DFT results

Formula; Space group; System; Theory; Result
Ga2CS; I-42d, No. 122; -3.6% (100) biaxial strain, out-of-plane dimension fixed; PET-OMAD-S (machine-learned potential); "strain energy per atom 34.31 meV atom⁻¹; average in-plane stress (σxx + σyy)/2 (tensile > 0) -10.55 GPa"
rock-salt MgSe; -; uniaxial strain ε = -2.25% along [111]; PET-MAD-S 1.6 (machine-learned potential); "strain energy per atom 3.938 meV atom⁻¹; uniaxial stress σ (positive in tension) -2.699 GPa"
A15 V3Au; -; +1.6% (110) biaxial strain, out-of-plane dimension fixed; PET-MAD-S 1.6 (machine-learned potential); "strain energy per atom 8.521 meV atom⁻¹; average in-plane stress (σxx + σyy)/2 (tensile > 0) 5.850 GPa"
4H-ZnS; -; uniaxial strain ε = +1.6% along [0001]; DFT (PBEsol); "strain energy per atom 1.747 meV atom⁻¹; uniaxial stress σ (positive in tension) 1.960 GPa"
B2PSb; R3m, No. 160; (11-20) biaxial strain, ε = +4.5%; DFT (PBEsol); "strain energy per atom 54.66 meV atom⁻¹; average in-plane stress (σxx + σyy)/2 (tensile > 0) 12.32 GPa"
ZnAl2SeTe3; P1; -2.25% uniaxial strain along [001], other dimensions held; r2SCAN meta-GGA; "strain energy per atom 3.610 meV atom⁻¹; uniaxial stress σ (positive in tension) -1.788 GPa"
CdGaSbSe; R3m; -2% biaxial strain in the (0001) plane; r2SCAN meta-GGA; "strain energy per atom 8.388 meV atom⁻¹; average in-plane stress (σxx + σyy)/2 (tensile > 0) -2.269 GPa"
BaLaCuO4; I4mm, No. 107; (001) biaxial strain, ε = +1%; MACE-MPA-0 (machine-learned potential); "strain energy per atom 1.196 meV atom⁻¹; average in-plane stress (σxx + σyy)/2 (tensile > 0) 1.230 GPa"
ordered Ge0.3Si0.7; R3m, No. 160; +1.5% (0001) biaxial strain, out-of-plane dimension fixed; GFN1-xTB (tight binding); "strain energy per atom 5.851 meV atom⁻¹; average in-plane stress (σxx + σyy)/2 (tensile > 0) 2.634 GPa"
HfSnS4; P-3m1, No. 164; (0001) biaxial strain, ε = +1.5%; r2SCAN+D3(BJ); "strain energy per atom 5.139 meV atom⁻¹; average in-plane stress (σxx + σyy)/2 (tensile > 0) 2.462 GPa"
SrLi2GeS2Se2; C2, No. 5; (001) biaxial strain, ε = -1%; MS0; "strain energy per atom 1.588 meV atom⁻¹; average in-plane stress (σxx + σyy)/2 (tensile > 0) -0.945 GPa"
ordered Ga0.5Al0.5N; R3m, No. 160; uniaxial strain ε = -1% along [11-20]; r2SCAN meta-GGA; "strain energy per atom 1.117 meV atom⁻¹; uniaxial stress σ (positive in tension) -3.266 GPa"
Hg4Se3S; Amm2; -3% uniaxial strain along [010]; MACE-MPA-0 (machine-learned potential); "strain energy per atom 2.411 meV atom⁻¹; uniaxial stress σ (positive in tension) -0.828 GPa"
Al2BAs3; I-4m2; +1.5% biaxial strain in the (001) plane, other dimensions held; DFT (PBEsol); "strain energy per atom 5.014 meV atom⁻¹; average in-plane stress (σxx + σyy)/2 (tensile > 0) 2.657 GPa"
PbSnSe2; P4/mmm; -1.6% biaxial strain in the (001) plane; DFT (PBEsol); "strain energy per atom 7.068 meV atom⁻¹; average in-plane stress (σxx + σyy)/2 (tensile > 0) -2.666 GPa"
Cd4Zn3S6Se; R3m; +0.5% biaxial strain in the (0001) plane; DFT (PBEsol); "strain energy per atom 0.378 meV atom⁻¹; average in-plane stress (σxx + σyy)/2 (tensile > 0) 0.532 GPa"
cubic perovskite CsCaBr3; Pm-3m, No. 221; uniaxial strain ε = +1% along [001]; DFT (PBEsol); "strain energy per atom 0.454 meV atom⁻¹; uniaxial stress σ (positive in tension) 0.451 GPa"
Ag2Sc2S3Se; C2, No. 5; (001) biaxial strain, ε = +2%; PET-OMAD-S (machine-learned potential); "strain energy per atom 2.478 meV atom⁻¹; average in-plane stress (σxx + σyy)/2 (tensile > 0) 0.800 GPa"
SnSi4Ge2C; Cm; -4.5% biaxial strain in the (001) plane, other dimensions held; PET-OMat-S (machine-learned potential); "strain energy per atom 51.73 meV atom⁻¹; average in-plane stress (σxx + σyy)/2 (tensile > 0) -10.25 GPa"
ordered Ge0.5Si0.5C; P-4m2, No. 115; (001) biaxial strain, ε = +2%; mBEEF; "strain energy per atom 13.52 meV atom⁻¹; average in-plane stress (σxx + σyy)/2 (tensile > 0) 8.727 GPa"
NaAl2S3I; Cm, No. 8; (001) biaxial strain, ε = -2.25%; DFT (PBEsol); "strain energy per atom 5.553 meV atom⁻¹; average in-plane stress (σxx + σyy)/2 (tensile > 0) -1.566 GPa"
wurtzite InN; -; (10-10) biaxial strain, ε = -3%; GFN1-xTB (tight binding); "strain energy per atom 12.71 meV atom⁻¹; average in-plane stress (σxx + σyy)/2 (tensile > 0) -3.967 GPa"
SbS2; C2/m; -1% biaxial strain in the (001) plane; rVV10; "strain energy per atom 1.301 meV atom⁻¹; average in-plane stress (σxx + σyy)/2 (tensile > 0) -0.872 GPa"
MgBe5S2Te4; P3m1, No. 156; uniaxial strain ε = -3% along [0001]; r2SCAN meta-GGA; "strain energy per atom 8.116 meV atom⁻¹; uniaxial stress σ (positive in tension) -4.066 GPa"
WMo2S4Te2; Cm, No. 8; uniaxial strain ε = +1% along [010]; PET-OMat-S+D3(BJ) (machine-learned potential); "strain energy per atom 1.083 meV atom⁻¹; uniaxial stress σ (positive in tension) 1.690 GPa"
Al4N2PSb; Pm, No. 6; uniaxial strain ε = +1% along [001]; SevenNet-0 (machine-learned potential); "strain energy per atom 0.447 meV atom⁻¹; uniaxial stress σ (positive in tension) 0.852 GPa"
2H-WSe2; P63/mmc; +1.2% shear strain between [11-20] and [1-100]; PET-OMAD-S+D3(BJ) (machine-learned potential); "strain energy per atom 0.670 meV atom⁻¹; shear stress τ 0.955 GPa"
AlB3N4; Pm; -0.5% uniaxial strain along [001]; r2SCAN+rVV10; "strain energy per atom 0.298 meV atom⁻¹; uniaxial stress σ (positive in tension) -1.736 GPa"
Cd2MgHg2ZnS6; Cm, No. 8; (001) biaxial strain, ε = -3%; DFT (PBEsol); "strain energy per atom 10.39 meV atom⁻¹; average in-plane stress (σxx + σyy)/2 (tensile > 0) -2.383 GPa"
orthorhombic MgSiN2; Pna21; +1.6% biaxial strain in the (001) plane; DFT (PBEsol); "strain energy per atom 6.488 meV atom⁻¹; average in-plane stress (σxx + σyy)/2 (tensile > 0) 5.940 GPa"
LiCa2PSe; P4/mmm, No. 123; (001) biaxial strain, ε = -4.5%; PET-OMat-S (machine-learned potential); "strain energy per atom 45.47 meV atom⁻¹; average in-plane stress (σxx + σyy)/2 (tensile > 0) -6.760 GPa"
zinc-blende CdS; -; (111) biaxial strain, ε = +1%; DFT (PBEsol); "strain energy per atom 1.258 meV atom⁻¹; average in-plane stress (σxx + σyy)/2 (tensile > 0) 1.001 GPa"